{"formula": "Ac2AgAs3Ca", "sg": "R3m", "xc": "HSE06 hybrid DFT", "theoretical bandgap [eV]": 0.91}
{"formula": "Sr12Pb4Po3Te13", "sg": "R3m", "xc": "HSE06 hybrid DFT", "theoretical bandgap [eV]": 1.72}
{"formula": "Cu2RuTeTi8", "sg": "C2/m", "xc": "HSE06+D3", "theoretical bandgap [eV]": 0.00}
{"formula": "Cr2ScZn", "sg": "Pmma", "xc": "r2SCAN meta-GGA", "theoretical bandgap [eV]": 0.00}
{"formula": "O24Re3Sr8Ti5", "sg": "P-1", "xc": "r2SCAN+U", "theoretical bandgap [eV]": 0.64}
{"formula": "CuMoO3", "sg": "C2/c", "xc": "r2SCAN meta-GGA", "theoretical bandgap [eV]": 1.43}
{"formula": "RhSbSi", "sg": "C2/m", "xc": "r2SCAN+rVV10", "theoretical bandgap [eV]": 0.00}
{"formula": "Al2AsMgSbSe4", "sg": "R3m", "xc": "HSE06 hybrid DFT", "theoretical bandgap [eV]": 1.71}
{"formula": "Ge2K2Te3", "sg": "P213", "xc": "HSE06 hybrid DFT", "theoretical bandgap [eV]": 2.25}
{"formula": "NiO6RuTa", "sg": "Pmn21", "xc": "r2SCAN+U", "theoretical bandgap [eV]": 0.75}
{"formula": "B18Bi4S17Se", "sg": "P1", "xc": "HSE06 hybrid DFT", "theoretical bandgap [eV]": 0.19}
{"formula": "Au2IrSe6W", "sg": "C2/m", "xc": "r2SCAN+rVV10", "theoretical bandgap [eV]": 0.00}